{"compound": "the second transition state in the aqueous cleavage of the Si-Si bond of SiH2(OH)-SiH3 (a cluster model of silicon) by HF2⁻ with NH4⁺", "system": "3 further explicit waters, etchant at 1 mol/L, its parts already together, associative path; at this point: Si-F forms", "method": "ωB97M-V/SMD//B3LYP-D4", "Wiberg index of the scissile Si–Si bond to the leaving group": 0.88, "IAO charge on the central Si atom [e]": 1.00, "IAO atomic charge on the departing Si atom [e]": 0.25, "forming-bond Si–F Wiberg index": 0.20}
{"compound": "third transition state in the aqueous cleavage of the Si-Si bond of Si(SiH3)3-SiH3 (a cluster model of silicon) by water (helped by NH3)", "system": "3 further explicit waters, etchant at 1 mol/L, associative path; at this point: H transfer", "method": "ωB97M-V/SMD//B3LYP-D4", "Wiberg index of the scissile Si–Si bond to the leaving group": 0.03, "IAO charge on the central Si atom [e]": 0.49, "IAO atomic charge on the departing Si atom [e]": -0.09}
{"compound": "second saddle point on the aqueous H2O2 oxidation pathway of the Si-Si bond of Si(SiH3)(OH)2-SiH3, a silicon cluster model", "system": "2 further explicit waters, etchant at 1 mol/L, multistep oxidation; at this point: H transfer", "method": "ωB97M-V/SMD//B3LYP-D4", "Wiberg index of the scissile Si–Si bond to the leaving group": 0.88, "IAO charge on the central Si atom [e]": 1.10, "IAO atomic charge on the departing Si atom [e]": 0.31}
{"compound": "second transition state in the aqueous oxidation of the Si-Si bond of SiH(OSiH3)(SiH3)-SiH3 (a cluster model of silicon's native oxide) by H2SO5", "system": "3 further explicit waters, etchant at 1 mol/L, its parts already together, multistep oxidation; at this point: Si-O forms, Si-Si breaks, O-O breaks and H transfer", "method": "ωB97M-V/SMD//B3LYP-D4", "Wiberg index of the scissile Si–Si bond to the leaving group": 0.79, "IAO charge on the central Si atom [e]": 0.78, "IAO atomic charge on the departing Si atom [e]": 0.39}
{"compound": "the first intermediate in the aqueous cleavage of the Si-Si bond of SiF3-Si(SiH3)(GeH3)2 (a cluster model of SiGe) by HF2⁻", "system": "3 further explicit waters, etchant at 1 mol/L, associative path; at this point: adduct", "method": "ωB97M-V/SMD//B3LYP-D4", "Wiberg index of the scissile Si–Si bond to the leaving group": 0.86, "IAO charge on the central Si atom [e]": 1.72, "IAO atomic charge on the departing Si atom [e]": -0.20}
{"compound": "transition state in the aqueous cleavage of the Si-Si bond of SiH3-SiH3 (a cluster model of silicon) by water", "system": "1 further explicit water, in pure water, direct path with no adduct; at this point: Si-O forms, Si-Si breaks and H transfer", "method": "ωB97M-V/SMD//B3LYP-D4", "Wiberg index of the scissile Si–Si bond to the leaving group": 0.35, "IAO charge on the central Si atom [e]": 0.87, "IAO atomic charge on the departing Si atom [e]": -0.15, "forming-bond Si–O Wiberg index": 0.55}
{"compound": "second transition state in the aqueous oxidation of the Si-Si bond of Si(OH)-Si at a corner of a ten-atom cage cut from silicon and capped with H, as on a (111) face (a cluster model of silicon) by H2O2 with HCl", "system": "3 further explicit waters, etchant at 1 mol/L, its parts already together, multistep oxidation; at this point: Si-O forms, Si-Si breaks, O-O breaks and H transfer", "method": "ωB97M-V/SMD//B3LYP-D4", "Wiberg index of the scissile Si–Si bond to the leaving group": 0.75, "IAO charge on the central Si atom [e]": 0.82, "IAO atomic charge on the departing Si atom [e]": 0.18}
{"compound": "third transition state in the aqueous cleavage of the Si-Si bond of SiH2(NH2)-SiH3 (a cluster model of silicon-rich nitride) by HF2⁻", "system": "3 further explicit waters, etchant at 1 mol/L, associative path; at this point: Si-Si breaks", "method": "ωB97M-V/SMD//B3LYP-D4", "Wiberg index of the scissile Si–Si bond to the leaving group": 0.31, "IAO charge on the central Si atom [e]": 1.32, "IAO atomic charge on the departing Si atom [e]": -0.20}
{"compound": "first transition state in the aqueous oxidation of the Si-Si bond of SiH2(OH)-SiH3 (a cluster model of silicon) by peracetic acid with HF", "system": "3 further explicit waters, etchant at 1 mol/L, its parts already together, multistep oxidation; at this point: Si-O forms and H transfer", "method": "ωB97M-V/SMD//B3LYP-D4", "Wiberg index of the scissile Si–Si bond to the leaving group": 0.94, "IAO charge on the central Si atom [e]": 0.88, "IAO atomic charge on the departing Si atom [e]": 0.33, "forming-bond Si–O Wiberg index": 0.24}
{"compound": "the second transition state in the aqueous cleavage of the Si-Si bond of SiH(OH)-Si on an edge of a ten-atom cage cut from silicon and capped with H, as on a (100) face (a cluster model of silicon) by HF2⁻ with NH4⁺", "system": "3 further explicit waters, etchant at 1 mol/L, its parts already together, associative path; at this point: Si-Si breaks", "method": "ωB97M-V/SMD//B3LYP-D4", "Wiberg index of the scissile Si–Si bond to the leaving group": 0.10, "IAO charge on the central Si atom [e]": 1.27, "IAO atomic charge on the departing Si atom [e]": -0.42}
{"compound": "first intermediate of Si-Si bond rupture in the silicon model cluster Si(SiH3)(OH)2-SiH3 by F⁻ in water", "system": "6 further explicit waters, etchant at 1 mol/L, associative path; at this point: adduct", "method": "ωB97M-V/SMD//B3LYP-D4", "Wiberg index of the scissile Si–Si bond to the leaving group": 0.80, "IAO charge on the central Si atom [e]": 1.22, "IAO atomic charge on the departing Si atom [e]": 0.18, "Wiberg bond order (WBO) of the new silicon–fluorine bond": 0.38}
{"compound": "first transition state in the aqueous oxidation of the Si-Si bond of Si(NH2)3-SiH3 (a cluster model of silicon-rich nitride) by HO2⁻", "system": "3 further explicit waters, etchant at 1 mol/L, multistep oxidation; at this point: Si-O forms", "method": "ωB97M-V/SMD//B3LYP-D4", "Wiberg index of the scissile Si–Si bond to the leaving group": 0.89, "IAO charge on the central Si atom [e]": 1.37, "IAO atomic charge on the departing Si atom [e]": 0.29, "forming-bond Si–O Wiberg index": 0.18}
{"compound": "second saddle point on the aqueous H2O2 oxidation pathway of the Si-Si bond of Si(SiH3)F2-SiH3, a silicon cluster model", "system": "4 further explicit waters, etchant at 1 mol/L, multistep oxidation; at this point: Si-O forms, Si-Si breaks, O-O breaks and H transfer", "method": "ωB97M-V/SMD//B3LYP-D4", "Wiberg index of the scissile Si–Si bond to the leaving group": 0.70, "IAO charge on the central Si atom [e]": 1.28, "IAO atomic charge on the departing Si atom [e]": 0.26}
{"compound": "first transition state in the aqueous oxidation of the Si-Si bond of SiF2-Si on an edge of a ten-atom cage cut from silicon and capped with H, as on a (100) face (a cluster model of silicon) by H2O2 with F⁻", "system": "3 further explicit waters, etchant at 1 mol/L, its parts already together, multistep oxidation; at this point: Si-F forms", "method": "ωB97M-V/SMD//B3LYP-D4", "Wiberg index of the scissile Si–Si bond to the leaving group": 0.93, "IAO charge on the central Si atom [e]": 1.19, "IAO atomic charge on the departing Si atom [e]": -0.01, "forming-bond Si–F Wiberg index": 0.15}
{"compound": "intermediate in the aqueous oxidation of the Si-Si bond of SiH(OH)2-SiH3 (a cluster model of silicon) by H2O2 with HCl", "system": "3 further explicit waters, etchant at 1 mol/L, its parts already together, multistep oxidation; at this point: adduct", "method": "ωB97M-V/SMD//B3LYP-D4", "Wiberg index of the scissile Si–Si bond to the leaving group": 0.91, "IAO charge on the central Si atom [e]": 1.20, "IAO atomic charge on the departing Si atom [e]": 0.33}
{"compound": "intermediate in the aqueous cleavage of the Si-Si bond of Si(SiH3)2F-SiH3 (a cluster model of silicon) by HF2⁻ with NH4⁺", "system": "3 further explicit waters, etchant at 1 mol/L, its parts already together, associative path; at this point: adduct", "method": "ωB97M-V/SMD//B3LYP-D4", "Wiberg index of the scissile Si–Si bond to the leaving group": 0.96, "IAO charge on the central Si atom [e]": 0.58, "IAO atomic charge on the departing Si atom [e]": 0.39}
{"compound": "the second transition state in the aqueous cleavage of the Si-Si bond of SiF3-SiH3 (a cluster model of silicon) by water (helped by NH3)", "system": "3 further explicit waters, etchant at 1 mol/L, associative path; at this point: Si-Si breaks", "method": "ωB97M-V/SMD//B3LYP-D4", "Wiberg index of the scissile Si–Si bond to the leaving group": 0.15, "IAO charge on the central Si atom [e]": 2.06, "IAO atomic charge on the departing Si atom [e]": -0.29}
{"compound": "second intermediate in the aqueous oxidation of the Si-Si bond of SiF3-SiH2SiH3 (a cluster model of silicon) by H2O2", "system": "3 further explicit waters, etchant at 1 mol/L, multistep oxidation; at this point: adduct", "method": "ωB97M-V/SMD//B3LYP-D4", "Wiberg index of the scissile Si–Si bond to the leaving group": 0.86, "IAO charge on the central Si atom [e]": 1.66, "IAO atomic charge on the departing Si atom [e]": 0.10, "Wiberg bond order (WBO) of the new silicon–oxygen bond": 0.51}
{"compound": "first transition state in the aqueous oxidation of the Si-Si bond of SiH(OH)2-SiH3 (a cluster model of silicon) by peracetic acid with HF", "system": "3 further explicit waters, etchant at 1 mol/L, its parts already together, multistep oxidation; at this point: Si-O forms and H transfer", "method": "ωB97M-V/SMD//B3LYP-D4", "Wiberg index of the scissile Si–Si bond to the leaving group": 0.93, "IAO charge on the central Si atom [e]": 1.22, "IAO atomic charge on the departing Si atom [e]": 0.32, "forming-bond Si–O Wiberg index": 0.25}
{"compound": "third transition state in the aqueous oxidation of the Si-Si bond of SiHF2-SiH3 (a cluster model of silicon) by ClO⁻", "system": "3 further explicit waters, etchant at 1 mol/L, multistep oxidation; at this point: Si-O forms, Si-Si breaks and O-Cl breaks", "method": "ωB97M-V/SMD//B3LYP-D4", "Wiberg index of the scissile Si–Si bond to the leaving group": 0.70, "IAO charge on the central Si atom [e]": 1.40, "IAO atomic charge on the departing Si atom [e]": 0.33}
{"compound": "second transition state in the aqueous oxidation of the Si-Si bond of SiH2(NH2)-SiH3 (a cluster model of silicon-rich nitride) by peracetic acid", "system": "3 further explicit waters, etchant at 1 mol/L, multistep oxidation; at this point: 2 Si-O bonds form, Si-Si breaks and O-O breaks", "method": "ωB97M-V/SMD//B3LYP-D4", "Wiberg index of the scissile Si–Si bond to the leaving group": 0.69, "IAO charge on the central Si atom [e]": 0.91, "IAO atomic charge on the departing Si atom [e]": 0.40, "forming-bond Si–O Wiberg index": 0.07}
{"compound": "third transition state in the aqueous cleavage of the Si-Si bond of SiF3-SiH(SiH3)2 (a cluster model of silicon) by water", "system": "3 further explicit waters, in pure water, associative path; at this point: Si-O breaks and H transfer", "method": "ωB97M-V/SMD//B3LYP-D4", "Wiberg index of the scissile Si–Si bond to the leaving group": 0.87, "IAO charge on the central Si atom [e]": 1.67, "IAO atomic charge on the departing Si atom [e]": -0.06}
{"compound": "third transition state in the aqueous oxidation of the Si-Si bond of SiH3-SiH3 (a cluster model of silicon) by HO2⁻", "system": "no further explicit waters, etchant at 1 mol/L, multistep oxidation; at this point: Si-O forms, Si-Si breaks and O-O breaks", "method": "ωB97M-V/SMD//B3LYP-D4", "Wiberg index of the scissile Si–Si bond to the leaving group": 0.65, "IAO charge on the central Si atom [e]": 0.72, "IAO atomic charge on the departing Si atom [e]": 0.24}
{"compound": "the intermediate in the aqueous oxidation of the Si-Si bond of SiH(OSiH3)(SiH3)-SiH3 (a cluster model of silicon's native oxide) by H2O2 with HF", "system": "3 further explicit waters, etchant at 1 mol/L, its parts already together, multistep oxidation; at this point: adduct", "method": "ωB97M-V/SMD//B3LYP-D4", "Wiberg index of the scissile Si–Si bond to the leaving group": 0.95, "IAO charge on the central Si atom [e]": 0.66, "IAO atomic charge on the departing Si atom [e]": 0.33}